As3Zr (No. 11), no spin
functional: r²SCAN+D4
ρ_calc: 6.55 g/cm³
N(E_F): 0.155 per eV per atom

Ba7Bi8Cl40Te (No. 3), no spin
functional: HSEsol
ρ_calc: 3.60 g/cm³